According to DFT (r2SCAN), the (11-20) surface of ScTe (P63/mmc) (10.2 Å film) has a mean nearest-neighbour (NN) spacing of 2.833 angstrom, a film thickness (nucleus to nucleus) of 8.673 angstrom and a shortest nearest-neighbor distance of 2.772 angstrom.

According to r2SCAN+rVV10, Al3GaTe10 (Cm) has an enthalpy of formation of -0.35 eV per atom.

According to hybrid DFT (HSE06), a neutral Rh interstitial in Ir2La6RhRu (R3) (30-atom supercell, referenced to the pure elements) (remark: doubtful: it includes the strain energy of another functional's geometry) has an E_form of -1.10 eV.

At the SOGGA level, the (101) surface of SmCo2Si2 (I4/mmm) (7.2 Å film) shows a net magnetization of 1.14 μB per atom.

According to DFT (PBEsol), a neutral Cu vacancy (site 3 of 3) in PtCu5Zn6 (Immm) (36-atom cell, from the pure elements) has an E_form of 0.68 eV.

According to rMS-RPBEl, the (111) surface of Fe (Fm-3m) (9.8 Å film) (remark: doubtful) has a net magnetization of 2.77 μB per atom.

At the HSE06+D3 level, In2SSb2Se (Pm) shows a harmonic mean of the directional hole effective masses of 0.799 m_0 and an enthalpy of mixing ΔH_mix from the Pm end members InSbSe and InSbS of -2.091 meV atom⁻¹.

At the mBEEF level, the (100) surface of HfTiTa2Ge2 (I4mm) (7.6 Å film) shows an electronic density of states near the Fermi level (within about 0.2 eV) of 1.050 states/eV per atom.

According to DFT (PBEsol), the (100) surface of BLaS3 (P2_1/m) (10.0 Å thick film) has an electron affinity of 4.18 eV.

According to HISS, the (001) surface of INZn2 (Pnma) (11.8 Å thick film) has a calculated direct gap E_g,dir of 3.442 eV.

According to SG4, the neutral Ge vacancy (site 3 of 3) in Ge4InLa2Pt3 (P-4m2) (30-atom supercell, referenced to the pure elements) (remark: doubtful: it includes the strain energy of another functional's geometry) has an E_form of 1.57 eV.

According to DFT (PBEsol), a neutral I vacancy in a sheet of CuI (36-atom cell) (remark: doubtful: the moment doesn't fit the electron count, so bands are partly filled on this k-mesh) has a calculated max. energy gap near E_F of 1.295 eV and a calculated HOMO-LUMO gap of 0.000 eV.

According to hybrid DFT (HSE06), the (101) surface of CoPd4Al5 (P4/mmm) (11.6 Å film) has a net magnetization of 0.13 μB per atom.

According to HSE06+D3, a sheet of WMoS3Se (Pmn21) (2 layers) has a calculated E_gap of 1.80 eV.

At the DFT (r2SCAN) level, Ni on the Fe site (next to 4 Co and 4 Fe) in CoFe2Ge (F-43m) (substitution level 1/16) shows a substitution energy of 0.37 eV.

According to DD-r2SCANH, Ruddlesden-Popper Ba2ZrO4 (I4/mmm) has a calculated max. energy gap near E_F of 5.463 eV and a calculated HOMO-LUMO gap of 5.463 eV.

According to optB88-vdW, the (10-10) surface of AuBaPd2 (R-3m) (5.3 Å thick film) (remark: doubtful: it includes the strain energy of another functional's geometry) has a surface energy σ of 1.03 J m⁻².

At the PBEsol+DMFT level, A15 Cr3Rh shows a max. long-lived d moment (PM state) of 0.522 μB and a max. d-shell μ_inst of 2.094 μB.

According to DFT (r2SCAN), Ag2Sc2Se3Sr2Te3 (Amm2) has a harmonic mean of the directional hole effective masses of 0.364 m_0, a median photon energy hν for optical transitions of 4.208 eV and an enthalpy of mixing ΔH_mix from the Cmcm end members SrScAgTe3 and SrScAgSe3 of 16.32 meV atom⁻¹.

At the SevenNet-0 (machine-learned potential) level, the (10-10) surface of F6NiSn2 (P-3) (10.1 Å thick film) shows a surface energy σ of 0.24 J m⁻².

At the SevenNet-0 (machine-learned potential) level, Mg4Rh5Sc (P4/mmm) shows an enthalpy of formation of -0.61 eV per atom.

At the SevenNet-0 (machine-learned potential) level, Ca5NbO6 (C2/m) shows a Voigt–Reuss–Hill shear modulus of 56.80 GPa, a modulus of elasticity (Hill average) of 145.7 GPa, a highest Γ-point phonon frequency of the simulation cell of 397.9 1/cm, a VRH Poisson's ratio of 0.282, a speed of sound (longitudinal, polycrystalline) of 6.832 km s⁻¹ and a polycrystalline shear wave velocity of 3.763 km s⁻¹.

At the HISS level, GaSiZr4 (I422) shows a mean atomic volume of 19.8 Å³/atom.

At the rMS-RPBEl level, the (100) surface of AsBa2GaP (Pmmn) (8.6 Å thick film) shows an electron affinity of 2.50 eV.